First-principles data

Compound	Symmetry	Method	Average volume per atom [Å³ per atom]
ZrTiS$_{4}$	P2/m, no. 10	HSE06+D3	19.6